compound  system  theory  remark  result
gaseous C3F6  name: hexafluoropropene  G0W0@ωB97X-D3(BJ)//ωB97X-D3(BJ)  not checked against measurements  BE of occupied level 16 (levels counted from the highest, degeneracies grouped) 39.0 eV; BE of occupied level 17 (levels counted from the highest, degeneracies grouped) 39.6 eV; BE of occupied level 19 (levels counted from the highest, degeneracies grouped) 41.2 eV
gaseous PCl2(OiPr)  name: dichloro(isopropoxy)phosphine  G0W0@ωB97X-D3(BJ)//ωB97X-D3(BJ)  not checked against measurements  BE of occupied level 16 (levels counted from the highest, degeneracies grouped) 20.9 eV; BE of occupied level 17 (levels counted from the highest, degeneracies grouped) 23.0 eV; BE of occupied level 18 (levels counted from the highest, degeneracies grouped) 24.9 eV; BE of occupied level 19 (levels counted from the highest, degeneracies grouped) 25.4 eV; BE of occupied level 20 (levels counted from the highest, degeneracies grouped) 26.2 eV; BE of occupied level 21 (levels counted from the highest, degeneracies grouped) 32.6 eV